Calculated properties

At the PBEsol+D3(BJ) level, carbon dioxide (CO2) (space group Pbcn, no. 60) (P = 4.5 GPa) shows a theoretical minimum direct band gap of 6.739 eV.